Computed values

Mo$_{3}$Ti$_{2}$N$_{6}$ (P6$_{3}$/mcm, no. 193) by r2SCAN (remark: the magnetic order is undecided) → magnetic moment per atom 0.06 μB per atom
ZnThAsN (P4/nmm, no. 129) by the study of doping limits (r2SCAN, against HSE06's band edges) → E$_{F}$ − E$_{V}$ at the p-type doping limit -0.14 eV, n-type Fermi-level pinning position below the conduction band edge 0.24 eV
CuIr$_{2}$B (Cmcm, no. 63), slab: large by r2SCAN (remark: +0.69 eV on another face) → r²SCAN relative adsorption energy ΔΔE_ads(H$_{2}$O − NH$_{3}$) 0.25 eV
TcWSn$_{2}$Zr$_{12}$O$_{32}$ (Fmm2, no. 42) by r2SCAN → mass per unit volume 6.56 g/cm^3, energy relative to competing phases 105 meV per atom, cohesive energy 6.93 eV per atom
antifluorite K2O (Fm-3m) by HSE06 → calculated E$_{g}$^dir 3.66 eV
SnOF2 (Pnma), (100) surface by r2SCAN+rVV10 → γ$_{surf}$ 0.13 J m-2
AlGa$_{3}$SbAs$_{3}$ (P3m1, no. 156) by the study of doping limits (r2SCAN+rVV10, against HSE06's band edges) → E$_{F}$ − E$_{V}$ at the p-type doping limit -1.23 eV, n-type Fermi-level pinning position below the conduction band edge -0.29 eV
RhAsSe (R3, no. 146) by HSE06 → calculated bandgap energy 1.09 eV